DFT results

O vacancy near the interface of SiO₂ on polar 4H-SiC surfaces, 1.2 Å into the amorphous SiO2 from interface 2, the C face, (000-1), of 4H-SiC against SiO2, total charge 0, reaction: Si-Si + H2O → Si-OH + H-Si; HSE06 (remark: one path at one site in one model; not checked against measurements); reaction energy (final less initial state): -2.20 eV
an O vacancy near the interface of Al2O3 on In0.5Ga0.5As(110), 1.1 Å into the amorphous Al2O3 from interface 1, the upper (110) face of In0.5Ga0.5As against Al2O3, total charge +1, reaction: H in the O vacancy → the vacancy + H on a nearby anion; HISS (remark: one path at one site in one model; the reactants have a lower arrangement; not checked against measurements); reaction energy (final less initial state): 0.99 eV
SiO2 on Si0.5Ge0.5(001) strained to Si, Si dangling bond (backed by two Si and one Ge, a centre of the Pb family) near the interface, 0.9 Å into the Si0.5Ge0.5 from interface 1, total charge 0, reaction: Si• + HCl → Si-Cl + H; LC-ωPBE (remark: one path at one site in one model; the released atom ends up bonded, not free; the products have a lower arrangement; not checked against measurements); reaction energy (final less initial state): -0.29 eV
Ge DB with Ge_2O backbonding near the HfO₂/Ge(001) interface, 0.4 Å into the Ge from interface 2, the lower (001) face of Ge against HfO2, total charge -1, reaction: Ge-H + H in a bond of the channel → bare Ge + H2; HSE06 (remark: one path at one site in one model; the bonds that change differ from those named; may include a change elsewhere in the stack; the reactants have a lower arrangement; the products have a lower arrangement; not checked against measurements); reaction energy (final less initial state): -0.61 eV